Computed values

Calculations on a Zn atom (bonded to 4 O; 2.58 Å from the defect) at an O vacancy with one H 2.3 Å away (charge -1; as H on metal; the missing O was bonded to 3 In and 1 Ga; the metals nearest to the vacant site are In at 1.9 Å, In at 1.9 Å, Ga at 2.1 Å, In at 2.6 Å and Ga at 3.6 Å) in non-crystalline InGaZnO4 with r2SCAN (remark: such values missed their lab check; a learned potential made the glass; it may ionize in a larger cell; metals trap two of the electrons, and in HSE06 such forms are almost never as stable as charge +1) yield a quadrupole coupling C_Q of ⁶⁷Zn of 30.7 MHz and a field-gradient asymmetry η of 0.30.
With r2SCAN on r2SCAN+rVV10 geometries, we obtain for a surface Co atom (bonded to H and 9 Co, and to N of the adsorbate; 0.2 Å above the adsorbate-free surface's top heavy atom) beside the adsorbed product of the step NH3 → NH2* + H* (NH3 dissociates at a bond to H) on clean Co(0001) (1.19 nm⁻² coverage) (remark: the product may have lower forms) a Bader charge of Co (ground state) of 0.27 e, a Bader charge of Co (with the core hole, counting its charge) of 0.12 e, a local spin moment of Co (ground state) of 1.81 μB and a local spin moment of Co (with the core hole) of 0.49 μB.
With r2SCAN+rVV10//rev-vdW-DF2, we obtain for chd adsorbed on Ru(0001) precovered with 1.3 dmpd per nm² (1.59 nm² cell, chd: 1,3-cyclohexadiene, dmpd: 2,4-dimethylpentadienyl) (remark: the same calculation in rev-vdW-DF2 missed its lab check on clean surfaces) an adsorption energy (negative if bound) of -2.47 eV.
With rev-vdW-DF2//r2SCAN+rVV10, we obtain for the removal of one surface atom as GeO(g) on Ge(111), with one Cl on each top Ge atom, after adsorbing 1.6 O per nm² (1.25 nm² cell) (remark: not checked against measurements; a rebuilt layer, which a real surface needn't reach; an upper bound) a removal energy (at the easiest site found, with any ligands taken from the surface) of 2.17 eV.
With r2SCAN+rVV10, we obtain for a shorted capacitor of tetragonal (P4mm) PbZr0.5Ti0.5O3 (001) between Rh(001) electrodes (16 cation planes thick, ending in (Zr,Ti)O2 below and PbO above, ordered alloy, fcc Rh strained to fit the film, single domain, polarized toward the top interface, at the interface that the polarization points toward) (remark: not checked against measurements; the electrode is strained by up to 6.0%) a distance from the film's outermost cations to the electrode's first plane of 2.33 Å, a buckling of the electrode's first plane of 0.89 Å, a Bader charge of the nearer half of the electrode of -1.18 e/nm², a mean Bader charge of the film's outermost O of -1.16 e and a greatest height of the film's O beyond its outermost cations of -0.37 Å.
Calculations on O on C's site next to Ti on Si's site in 4H-SiC [P63mc] (4H polytype, charge +1, spin 1/2, on the hexagonal site of C and the quasi-cubic site of Si, about Cs symmetry, nucleus: Ti with 3 C at 2.00 to 2.14 Å and 1 O at 2.13 Å, part of the defect and with the most spin) with r2SCAN on HSE06 geometries (remark: transition-metal guests' couplings missed their lab check; the orbital term is left out, and may be large; in a test radical the isotropic part was over 25% off the all-electron value) yield an axial ⁴⁷Ti hyperfine coupling b (A∥ = a + 2b) of 12.1 MHz.
Calculations on the reaction O-Si(OMe)3* + H2O → O-Si(OH)(OMe)2* + MeOH (co-reactant's ligand exchange; following O-H* + Si(OMe)4 → O-Si(OMe)3* + MeOH; the grafted Si is bonded to one O of the surface) on amorphous SiO2 with 4.1 OH per nm² (1.45 nm² cell) with rev-vdW-DF2//r2SCAN+rVV10 (remark: not checked against measurements; one patch of a glass that a learned potential made) yield an adsorption energy before reaction (negative if bound) of -0.44 eV, a reaction energy (from the separated reactants to the separated products) of 0.25 eV, a reaction energy (from the separated reactants to the separated products, at the best site found) of 0.00 eV, a reaction energy (from the separated reactants to the adsorbed products, before desorption) of -0.06 eV and a desorption energy of the gaseous product of 0.31 eV.
With transition-state theory on RPBE//r2SCAN+rVV10, we obtain for the reaction O-H* + O-SiH2(NEt2)* → (O)2SiH2* + HNEt2 (later ligand exchange; following O-H* + SiH2(NEt2)2 → O-SiH2(NEt2)* + HNEt2; the grafted Si is bonded to one O of the surface) on hydroxylated monoclinic HfO2(001) surface bearing 7.6 bridging OH per nm² (computational cell spanning 1.06 nm^2) (remark: r2SCAN+rVV10 missed its lab check on barriers) a log10 of the rate constant of crossing the barrier in s⁻¹ (100 °C) of 2.4, a log10 of the rate constant of crossing the barrier in s⁻¹ (200 °C) of 4.6, a log10 of the rate constant of crossing the barrier in s⁻¹ (300 °C) of 6.0 and a log10 of the rate constant of crossing the barrier in s⁻¹ (400 °C) of 6.9.